Calculations on intermetallic Au7Ag3Sn2Bi3 in P3m1 with PBEsol yield a density of states within about 0.4 eV of the Fermi level of 0.358 states/eV per atom. Calculations on hexagonal rhenium diboride (+2% [1-100] uniaxial strain) with r2SCAN yield a density of states within about 0.2 eV of the Fermi level of 0.197 states/eV per atom, an energy relative to the unstrained cell of 6.874 meV/atom and a uniaxial stress, positive in tension of 11.89 GPa. With PET-OMat-S (machine-learned potential), we obtain for FeCoSi in P-3m1 (+2.4% biaxial strain in the (0001) plane) an energy relative to the unstrained cell of 15.62 meV/atom and a mean in-plane stress, positive in tension of 9.141 GPa. Calculations on intermetallic TiMoAl6 in P4/mmm ((001) plane strained biaxially by -2.4%) with PBEsol yield a lattice constant a of 3.699 Å, a lattice constant c of 8.514 Å, a density of 4.358 g/cm³, a mean distance to the nearest neighbour of 2.616 Å, a shortest distance from Mo to its first shell of neighbours of 2.616 Å and a longest distance from Mo to its first shell of neighbours of 2.832 Å. With r2SCAN, we obtain for the strontium zirconium tin oxide Sr3ZrSn2O9 in P4/mmm a density of 5.924 g/cm³, a mean distance to the nearest neighbour of 2.206 Å, a lattice constant a of 4.103 Å, a lattice constant c of 12.25 Å and a mean distance from the Sn site to its 6 nearest neighbours of 2.042 Å. With PBE, we obtain for a sheet of NbWTe4 (+1% biaxial strain in its plane) a mean distance to the nearest neighbour of 2.761 Å, a height between the outermost atoms of 3.794 Å, a shortest distance from Nb to its first shell of neighbours of 2.801 Å and a longest distance from Nb to its first shell of neighbours of 2.838 Å. Calculations on the strontium tin telluride SrSn3Te4 in Pm-3m with SevenNet-0 (machine-learned potential) yield a bulk modulus of 38 GPa. With PBEsol, we obtain for ordered In0.5Ga1.5O3 in Cm (ε_biax = -2.4% in the (100) plane, all other strains zero) an energy relative to the unstrained cell of 5.537 meV/atom and a mean in-plane stress, positive in tension of -1.788 GPa.